r2SCAN predicts that C incorporated interstitially at a (011) twin boundary (TB) in MnP-type NiSi (solute concentration per unit boundary area: 1.51 nm⁻²) (remark: not checked against measurements) has a segregation energy relative to the equivalent site in bulk NiSi (negative if bound), most stable site of -0.66 eV.